Calculated properties

* Ca2Hf2ZrO8 (C2/m): evGW0@PBEsol calculated E_gap 6.38 eV